With HSE, we obtain for CaSb4Te7 in #164 a calculated bandgap of 0.61 eV.

Calculations on Sc3PbN2 in #194 with r²SCAN yield a volume per atom of 15.3 Å³/atom.

Calculations on Hf4C3 in #166 with r²SCAN yield an enthalpy of formation of -0.96 eV atom⁻¹.

With HSE, we obtain for Mg2ZnSeS2 in Cmc21 a calculated smallest direct gap of 3.86 eV and a calculated band gap in the presence of spin-orbit coupling of 3.79 eV.